According to HSE, N on O's site next to a vacancy of Cu in Cu2O in Pn-3m (remark: the host may rearrange around v_Cu(0)) has a complex binding energy for EF at the VBM (positive means attraction) of 0.08 eV and a complex binding energy for neutral pair from neutral constituents (positive means attraction) of 0.12 eV. At the HSE level, a pair made of a Zn vacancy defect and Zn-site Li (VZn–LiZn) in wurtzite ZnO in P6_3mc (remark: Li_Zn probably holds its hole too weakly here) shows a complex binding energy for EF at midgap (positive means attraction) of -0.16 eV and a complex binding energy for EF at the CBM (positive means attraction) of -0.91 eV. At the HSE level, a pair made of Zr-site Nb and Zr-site Ge (NbZr–GeZr) in baddeleyite (ZrO2) shows a complex binding energy for Ge_Zr^+1 + Nb_Zr^+1 -> (Ge_Zr-Nb_Zr)^+2 (positive means attraction) of 0.00 eV, a complex binding energy for Ge_Zr^0 + Nb_Zr^+1 -> (Ge_Zr-Nb_Zr)^+1 (positive means attraction) of 0.24 eV, a complex binding energy for Ge_Zr^-2 + Nb_Zr^+1 -> (Ge_Zr-Nb_Zr)^-1 (positive means attraction) of 0.50 eV, a complex binding energy for Ge_Zr^-2 + Nb_Zr^0 -> (Ge_Zr-Nb_Zr)^-2 (positive means attraction) of 0.12 eV and a complex binding energy for Ge_Zr^-2 + Nb_Zr^-1 -> (Ge_Zr-Nb_Zr)^-3 (positive means attraction) of -0.19 eV. According to HSE, Y on Al's site next to a vacancy of N in wurtzite AlN in P63mc has a complex binding energy for EF at the VBM (positive means attraction) of 1.03 eV, a complex binding energy for EF at midgap (positive means attraction) of 0.83 eV, a complex binding energy for EF at the CBM (positive means attraction) of 1.96 eV and a complex binding energy for neutral pair from neutral constituents (positive means attraction) of 1.31 eV.